r2SCAN+rVV10 predicts that wurtzite-structure Al₀.₆₇Sc₀.₃₃N with 6.25% cation-site occupancy by titanium and 2.08% charge-compensating metal-site vacancies (zero external stress, random alloy modelled by one Al₂₈Sc₁₆Ti₃N₄₈ SQS, no domain walls) (remark: not checked against measurements) has a C11 of 298 GPa, a C12 of 160 GPa, a C13 of 134 GPa, a C33 of 169 GPa and a C44 of 113 GPa.
DFT-LDA gives Al,Ga-codoped polar orthorhombic (Pca2_1) Hf₀.₅Zr₀.₅O₂ with Al on 6.25% and Ga on 6.25% of the cation sites and compensating vacancies on 3.12% of the O sites (fully relaxed, one Hf₁₄Zr₁₄Al₂Ga₂O₆₂ special quasirandom structure (SQS), single-domain, x_1 along the long axis and x_3 along P, with P referenced to fluorite) (remark: not checked against measurements) a C11 of 333 GPa, a C22 of 370 GPa, a C33 of 366 GPa, a C23 of 132 GPa, a C13 of 105 GPa and a C12 of 136 GPa.
r2SCAN+rVV10 gives La,Ce-codoped polar orthorhombic (Pca2_1) ZrO₂ with La on 12.5% and Ce on 6.25% of the cation sites and compensating vacancies on 3.12% of the O sites (fully relaxed, one Zr₂₆La₄Ce₂O₆₂ special quasirandom structure (SQS), single-domain, x_1 along the long axis and x_3 along P, with P referenced to fluorite) (remark: not checked against measurements; the polar phase is strongly distorted) a C11 of 321 GPa, a C22 of 365 GPa, a C33 of 361 GPa, a C23 of 135 GPa, a C13 of 113 GPa and a C12 of 127 GPa.
HSE predicts that wz-GaN with a cation-site Yb concentration of 4.17% (zero external stress, random alloy modelled by one Ga₄₆Yb₂N₄₈ SQS, no domain walls) (remark: not checked against measurements) has a C11 of 348 GPa, a C12 of 132 GPa, a C13 of 103 GPa, a C33 of 370 GPa and a C44 of 95 GPa.
r2SCAN+rVV10 gives charge-compensated Mo-doped polar orthorhombic Hf₀.₅Zr₀.₅O₂ (Pca2_1) with Mo on 12.5% and vacancies on 6.25% of the cation sites (fully relaxed, one Zr₁₄Hf₁₂Mo₄O₆₄ special quasirandom structure (SQS), single-domain, x_1 along the long axis and x_3 along P, with P referenced to fluorite) (remark: not checked against measurements) a C11 of 195 GPa, a C22 of 287 GPa, a C33 of 287 GPa, a C23 of 108 GPa, a C13 of 56 GPa and a C12 of 93 GPa.
HSE gives wz-Al₀.₇₅Sc₀.₂₅N with a cation-site Ga concentration of 8.33% (zero external stress, random alloy modelled by one Al₃₂Sc₁₂Ga₄N₄₈ SQS, no domain walls) (remark: not checked against measurements) a C11 of 330 GPa, a C12 of 147 GPa, a C13 of 128 GPa, a C33 of 254 GPa and a C44 of 105 GPa.
GGA-PBEsol gives polar Pca2₁ orthorhombic ZrO₂ ((101)-oriented film, ε = +3% (biaxial), monodomain, x1 along the long cell axis, x3 along P referenced to fluorite) (remark: not checked against measurements) a C11 of 222 GPa, a C22 of 343 GPa, a C33 of 342 GPa, a C23 of 93 GPa, a C13 of 52 GPa and a C12 of 48 GPa.
r²SCAN gives w-Zn₀.₆₇Mg₀.₃₃O containing uncompensated V_O at 4.17% of the O sites (zero external stress, random alloy modelled by one Zn₃₂Mg₁₆O₄₆ SQS, no domain walls) (remark: not checked against measurements) a C11 of 198 GPa, a C12 of 109 GPa, a C13 of 95 GPa, a C33 of 178 GPa and a C44 of 45 GPa.
r2SCAN+rVV10 predicts that wz-AlN with a cation-site Lu concentration of 8.33% (single-domain (0001) epitaxial film, 0% biaxial strain, alloy modeled by one Al₄₄Lu₄N₄₈ SQS) (remark: not checked against measurements) has a C11 of 368 GPa, a C12 of 142 GPa, a C13 of 117 GPa, a C33 of 330 GPa and a C44 of 113 GPa.
r2SCAN+rVV10 gives wz-GaN with a cation-site La concentration of 16.7% (single-domain (0001) epitaxial film, +2% biaxial strain, alloy modeled by one Ga₄₀La₈N₄₈ SQS) (remark: not checked against measurements) a C11 of 239 GPa, a C12 of 105 GPa, a C13 of 94 GPa, a C33 of 270 GPa and a C44 of 70 GPa.
r2SCAN+rVV10 predicts that wurtzite GaN co-doped with Mg (25% of cation sites) and Hf (25% of cation sites) (zero external stress, random alloy modelled by one Ga₂₄Mg₁₂Hf₁₂N₄₈ SQS, no domain walls) (remark: not checked against measurements) has a C11 of 260 GPa, a C12 of 130 GPa, a C13 of 116 GPa, a C33 of 176 GPa and a C44 of 77 GPa.
r²SCAN predicts that polar orthorhombic (Pca21) HfO2 ((011) film at -2% biaxial strain, single domain, axis 1 the long one and 3 along the polarization as counted from fluorite) (remark: not checked against measurements) has a C11 of 460 GPa, a C22 of 451 GPa, a C33 of 430 GPa, a C23 of 151 GPa, a C13 of 143 GPa and a C12 of 185 GPa.
r²SCAN predicts that wz-ZnS with a cation-site Mg concentration of 8.33% (zero external stress, random alloy modelled by one Zn₄₄Mg₄S₄₈ SQS, no domain walls) (remark: not checked against measurements) has a C11 of 123 GPa, a C12 of 58 GPa, a C13 of 45 GPa, a C33 of 145 GPa and a C44 of 28 GPa.
r²SCAN gives wz-ZnO with a cation-site Cd concentration of 16.7% (zero external stress, random alloy modelled by one Zn₄₀Cd₈O₄₈ SQS, no domain walls) (remark: not checked against measurements) a C11 of 193 GPa, a C12 of 123 GPa, a C13 of 110 GPa, a C33 of 195 GPa and a C44 of 34 GPa.
GGA-PBEsol predicts that wurtzite AlN co-doped with Ca (4.17% of cation sites) and Si (4.17% of cation sites) (zero external stress, random alloy modelled by one Al₄₄Ca₂Si₂N₄₈ SQS, no domain walls) (remark: not checked against measurements) has a C11 of 355 GPa, a C12 of 133 GPa, a C13 of 109 GPa, a C33 of 335 GPa and a C44 of 104 GPa.
r2SCAN+rVV10 predicts that anion-substituted wurtzite Al₀.₆₇Sc₀.₃₃N with 2.08 C and 2.08 O atoms per 100 anion sites (zero external stress, random alloy modelled by one Al₃₂Sc₁₆CN₄₆O SQS, no domain walls) (remark: not checked against measurements) has a C11 of 313 GPa, a C12 of 153 GPa, a C13 of 132 GPa, a C33 of 210 GPa and a C44 of 104 GPa.